Computed values

* monoclinic (P21/c) Hf0.5Zr0.5O2 with Al on 12.5% of the cation sites and F on 6.25% of the anion sites, stress-free, one quasi-random Hf14Zr14Al4O60F4 cell: r²SCAN+rVV10 (remark: not checked against measurements) calculated band gap Eg (counting any defect levels) 4.46 eV
* bare Re(0001), etch step HCl(g) → Cl (on 3 Re) + H (on 3 Re) (HCl breaking its H-Cl bond), 1.05 nm² cell: rev-vdW-DF2//r²SCAN+rVV10 (remark: not checked against measurements) pre-reaction adsorption energy, negative for a bound state -0.30 eV, energy of reaction, separated reactants to product -2.26 eV
* O-vacancy defect near the SiO2–4H-SiC(1-100) interface, 2-coordinated site (all Si) in amorphous SiO2, 1.2 Å away from interface 2: HSE06 hybrid DFT (remark: one site in one model; a metastable level; this method missed its lab check) vertical transition level for charge +2 to +1 above the VBM of 4H-SiC 1.82 eV, energy gained by relaxing the defect in charge state +1 from the geometry of charge state +2 1.60 eV, offset ΔQ of the potential energy minima in the configuration coordinate diagram, +2/+1 3.9 amu^½ Å
* monoclinic ZrO2, La dopant on a Zr site (La_{Zr}), charge state 0, total spin 1/2, approximate point group C1: PBEsol on HSE06 geometries (remark: a lower, rearranged state exists) summed spin population Σρ(La) 0.03 electrons, summed spin population Σρ(O) 0.99 electrons, summed spin population Σρ(Zr) -0.02 electrons
* Ti(O)H → TiO + H (gas phase): ωB97M-V//ωB97X-D3(BJ) (remark: not checked against measurements) bond dissociation energy D_0 2.66 eV
* InGaZnO4 (space group P2/m), Pt on Ga's site, Ga and Zn ordered in rows, charge +2, spin 1/2, about C1 symmetry, nucleus: O with 1 Pt at 1.85 Å and 2 Zn at 2.10 to 2.13 Å, 1.85 Å from the atom with the most spin: HSE06 hybrid DFT oxygen-17 hyperfine interaction tensor eigenvalue closest to zero 15.1 MHz, intermediate-magnitude principal value of the ¹⁷O hyperfine tensor 19.2 MHz, ¹⁷O A-tensor eigenvalue of largest magnitude -84.3 MHz, core-polarization contribution to the ¹⁷O isotropic hyperfine coupling constant 27.2 MHz
* reaction HfNBr* + H* → HfN* + HBr* on Hf/N-terminated HfN(100): r²SCAN+rVV10//rev-vdW-DF2 (remark: the same calculation in rev-vdW-DF2 missed its lab check; the program warned about an electronic state; freeing the products takes more than this barrier; only an estimate, as no saddle converged; a reactant or product has no intact minimum) E_act vs. separately adsorbed reactants 3.58 eV
* Σ41 (540)[001] symmetric tilt grain boundary in fcc Cu: r²SCAN + Landauer transport (remark: this method missed its lab check; a lower structure may exist; may depend on the cell's size) Sharvin-corrected specific resistance 0.0577 fΩ m², mean probability of electron backscattering at the interface 6.32 %, Landauer–Büttiker conductance per unit area 1.096 ×10¹⁵ S/m²
* α-cristobalite SiO2(101) with 4.9 Si-H per nm², etch step (*O)3SiH + HF(g) + H2O(g) → (*O)3SiF + H2(g) + H2O(g) (HF replacing H, with H2O as the proton's relay), 1.63 nm² cell: r²SCAN+rVV10 Hirshfeld charge on the reacting F atom at the transition state -0.20 e, Hirshfeld charge on the reacting O atom at the transition state -0.11 e, top of the slab's occupied states relative to vacuum at the end of the step, with any evolved gas removed -8.30 eV, position of the slab's lowest empty electronic level after the step and loss of any gaseous product (vacuum level set to zero) -0.94 eV, change in perpendicular dipole moment per cell from the starting surface to the end of the step (positive towards the vacuum, any evolved gas removed) -0.16 e Å
* monoclinic (P21/c) ZrO2 with La on 6.25% of the cation sites, Si on 3.12% of the cation sites and compensating vacancies on 1.56% of the O sites, stress-free, one quasi-random Zr29La2SiO63 cell: HSE06 hybrid DFT (remark: not checked against measurements) average high-frequency dielectric constant ε∞ 4.39
* orthorhombic Hf0.5Zr0.5O2(100) film on an amorphous SiO2 substrate, O atom (bonded to 2 Zr at 2.02 to 2.11 Å and 1 Hf at 2.13 Å; 3.2 Å from the defect's centre; 1.9 Å into the orthorhombic Hf0.5Zr0.5O2 from the interface) at an O vacancy (charge -2; 0.3 Å into the orthorhombic Hf0.5Zr0.5O2 from the interface) in a stack: PBEsol ΔSCF on HSE06 geometries (remark: atoms' shifts narrowly missed their lab check; one small model of the interface; the alloy is an ordered stand-in) ΔEB(O 1s) relative to the same atom in the defect-free system -0.45 eV, initial-state O 1s binding energy shift relative to the same atom in the defect-free structure -0.33 eV, screening part of the defect-induced O 1s core-level shift (same atom, with vs. without the defect) -0.12 eV
* hydroxylated m-HfO2(-111) slab with 2.3 singly coordinated and 2.3 bridge-bonded OH groups per nm² of surface, C atom (in C9H21HfO3; bonded to 3 H and C; one of 6 alike) of the adsorbed product of the step O-H* + Hf(OiPr)4 → O-Hf(OiPr)3* + iPrOH, surface coverage 0.76 nm⁻²: r²SCAN ΔSCF on r²SCAN+rVV10 geometries (remark: its lab check passed, but had no case like this; the product may have lower forms) C 1s XPS peak position on a binding-energy scale zeroed at the adsorbate-free surface's vacuum level and calibrated with one measured line 289.92 eV
* gas-phase electron-impact dissociative ionization FeH2(CO)4 + e⁻ → CO⁺ + FeH2(CO)3 + 2e⁻: B2GP-PLYP-D3(BJ)//ωB97X-D3(BJ) (remark: not checked against measurements) 0 K thermochemical threshold energy 16.52 eV
* α-Al2O3 (space group R-3c), N on O's site, charge +2, spin 1/2, about C1 symmetry, nucleus: Al with 5 O at 1.83 to 1.96 Å and 1 N at 2.11 Å, 2.11 Å from the atom with the most spin: PBEsol on HSE06 geometries ²⁷Al CQ 4.22 MHz, local spin population from Voronoi analysis 0.005 electrons
* a-In-Ga-Zn-O (In:Ga:Zn = 1:1:2) containing an H_i defect, electron chemical potential at the CBM, ½H2 as the reservoir: HSE06 hybrid DFT (remark: a learned potential made the glass; not checked against measurements; some of its traps are shallow in r2SCAN, and may ionise in a larger cell) SD of E_form over sites (charge state -1) 0.39 eV
* CH3O adsorbed on Mo(321), 1.11 nm² surface supercell: rev-vdW-DF2 work function Φ at 0.9 nm⁻² 4.14 eV, Δq_Bader per adsorbate (mean, negative for electron gain) at 0.9 nm⁻² -0.60 e, work function Φ at 3.6 nm⁻² 3.54 eV, Δq_Bader per adsorbate (mean, negative for electron gain) at 3.6 nm⁻² -0.60 e, work function Φ at 5.4 nm⁻² 3.30 eV, Δq_Bader per adsorbate (mean, negative for electron gain) at 5.4 nm⁻² -0.58 e